Formula & System & Functional & Remark & Result \\
\hline
Si$_{40}$O$_{40}$N$_{18}$C$_{10}$H$_{14}$ model of amorphous SiOCN with 11 at.% hydrogen & reaction Si-O + CH3OH → Si-OCH3 + H-O of one molecule with one Si-O bond, at one 1.62 Å bond picked as typical, with the attacked Si bonded to 2 O and 2 N, and the leaving O to 2 Si at an angle of 130° to the bond & transition-state theory on r2SCAN+rVV10 & not checked against measurements; the glass is a bond-switching model; no tunnelling or back reaction & log10 prefactor (s⁻¹, incl. ZPE term, 25 °C) 13.9; log₁₀ of the elementary-step rate constant in s⁻¹ once the molecule has reached the bond, at 400 °C -6.9; log10 of the reaction rate per bond in s⁻¹ at 400 °C, in equilibrium with the gas at 1 bar -15.2; log10 prefactor (s⁻¹, incl. ZPE term, 400 °C) 13.2; log₁₀ of the elementary-step rate constant in s⁻¹ once the molecule has reached the bond, at 900 °C 1.4; log10 of the reaction rate per bond in s⁻¹ at 900 °C, in equilibrium with the gas at 1 bar -7.1 \\
non-crystalline silicon oxycarbide containing 9 atom % C but no H (simulation cell Si$_{42}$C$_{10}$O$_{64}$) & reaction Si-O + HBr → Si-Br + H-O of one molecule with one Si-O bond, at one 1.65 Å bond picked for a low transition state, with the attacked Si bonded to 3 O and 1 C, and the leaving O to 2 Si at an angle of 92° to the bond & transition-state theory on r2SCAN+rVV10 & not checked against measurements; the glass is a bond-switching model; the highest of 2 saddles; no tunnelling or back reaction & log10 prefactor (s⁻¹, incl. ZPE term, 900 °C) 12.5 \\